Formula & System & Theory & Remark & Result \\
\hline
bond scission of adsorbed CCCHC(O)CO that gives CCCHC(C)O* and O* on rhodium (100) & - & rev-vdW-DF2 & not checked against measurements & ΔE of reaction with adsorbates at infinite separation 0.09 eV \\
H-terminated Ge(100)-(2×1) (one H per dimer atom) & etch step (*Ge)2(*GeH)Ge• + PF5(g) → (*Ge)2(*GeH)GeF + PF4(g) (the dangling bond taking F from PF5), cell area 1.28 nm² & RPBE//r2SCAN+rVV10 & not checked against measurements; other bonds change too & energy of reaction for infinitely separated reactants and products 0.46 eV; energy of reaction from infinitely separated reactants to surface-bound products prior to desorption 0.46 eV; E$_{des}$ of the gaseous product 0.00 eV \\
the reaction [CH3][N]1[SiH]2[N]([CH3])[C]12[CH3]* → [CH3][N]1[Si]2[N]([CH3])[C]12[CH3]* + H* on Ni/Si-terminated NiSi(010) (axes b < a < c) & - & r2SCAN+rVV10//rev-vdW-DF2 & not checked against measurements; a pose with a barely broken bond is lower & ΔE of reaction with adsorbates at infinite separation 0.04 eV \\
CH$_3$CH$_2$CH$_2$* dissociation to CH$_3$CHCH$_2$* + H* on the (110) face of Al-terminated D0₂₃ (ZrAl3-type) ZrAl$_3$ & - & rev-vdW-DF2 & not checked against measurements & ΔE of reaction with adsorbates at infinite separation 0.10 eV \\
the reaction BOC(CF3)(CHC(CF3)(O))* → hfac* + B* on Ir(100) & hfac: hexafluoroacetylacetonate & r2SCAN+rVV10//rev-vdW-DF2 & not checked against measurements & ΔE of reaction with adsorbates at infinite separation -0.13 eV \\
hydrogen loss from adsorbed SiH$_3$Cl (SiH$_3$Cl* → SiH$_2$Cl* + H*) on the Si-terminated C54-TiSi$_2$(111) slab carrying 4.4 preadsorbed CH$_3$CH(CH$_3$)O/nm² & supercell area of 1.36 nm² & RPBE//rev-vdW-DF2 & not checked against measurements; the surface itself rearranges; the layer rearranges into a lower form than its reference; an adsorbed state may be short-lived; the layer rearranges into a higher form than its reference, and a lower one may exist; the layer has a lower arrangement that the search missed; the search may have missed a lower arrangement of the layer & ΔE of reaction with adsorbates at infinite separation 1.46 eV \\
hydroxylated β-Ga2O3(010), with 5.8 terminal OH and 5.8 bridging OH per nm² & reaction O-H* + Ga(acac)3 → O-Ga(acac)2* + Hacac (first ligand exchange), 1.37 nm² cell & HSE06-D3(BJ)//r2SCAN+rVV10 & not checked against measurements & E$_{rxn}$ (separated products vs. separated reactants) -0.13 eV; ΔE$_{rxn}$ from the separated reactants to the separated products, at the most favourable site found -0.94 eV; E$_{rxn}$ with the gaseous product still adsorbed, relative to the separated reactants -1.01 eV; energy required to desorb the gaseous product 0.88 eV \\
reaction step RuCl2(CO)3* + Al(N(CH3)2)3* → RuCl(CO)3* + Al(N(CH3)2)3Cl* on RuAl(110) with both Al and Ru in the terminating layer & - & rev-vdW-DF2 & this method puts whole depositions too far uphill & ΔE of reaction with adsorbates at infinite separation -0.44 eV \\